DFT results

ordered Ga₀.₂₅Al₀.₇₅P (P4̄3m), As_Ga defect, ordered alloy by r²SCAN → Q_Bader(As), q = +2 0.29 e, Q_Bader(As), q = +1 0.35 e, Q_Bader(As), q = 0 0.38 e
ferroelectric orthorhombic zirconium(IV) oxide, Asᵢ defect by r²SCAN (remark: the guest may have taken a host atom's site; this charge state isn't settled) → Q_Bader(As), q = -5 -1.29 e